DFT results

single Y interstitial in amorphous SiOₓ, x = 1.5, q = 0, average of the lowest-energy sites of the cells | r²SCAN (remark: this method missed its lab check; the glass is a bond-switching model) | distance from Y to its nearest atom 2.04 Å